DFT results

Formula & System & Method & Remark & Ionization energy [eV] \\
\hline
WS$_2$ & isolated sheet, +0.5% biaxial strain in its plane & PBE & - & 5.7 \\
ZrTiSeS$_3$O$_2$ & isolated sheet, +4% biaxial strain in its plane & HSE06 & doubtful & 6.3 \\
ZrSnS$_4$ & isolated sheet, +2.4% uniaxial strain in its plane, at right angles to a shortest lattice vector & PBEsol & - & 6.5 \\
PbI$_2$ & isolated sheet & PBE & - & 6.5 \\
PbS & isolated sheet, on the lattice of SnS & PBE & - & 4.2 \\
MoS2 & sheet & rev-vdW-DF2 & - & 6.0 \\
Sn$_6$MgZnO$_8$ & isolated sheet & HSE06 & doubtful & 5.4 \\
Al$_6$Se$_5$S & isolated sheet & LDA & - & 6.0 \\
GeSb$_2$Te$_4$ & isolated sheet & PBE0@PBE & doubtful & 5.0 \\
SSc$_{2}$SeTe & two-dimensional crystal & PBEsol & - & 5.6 \\
InSe & sheet & rSCAN & - & 6.3 \\
SnPt3S2Se6 & sheet, -0.8% uniaxial strain along a shortest lattice vector & RPBE & - & 5.3 \\
BiSbSe$_3$ & isolated sheet & HSEsol & doubtful & 6.2 \\
InGaSe2 & sheet & HSEsol & doubtful & 6.6 \\
SnO & isolated sheet, -3% uniaxial strain along a shortest lattice vector & HSE06@PBE & - & 6.1 \\
Y$_2$S$_3$ & isolated sheet, on the lattice of Y2Se3 & PBE & - & 6.9 \\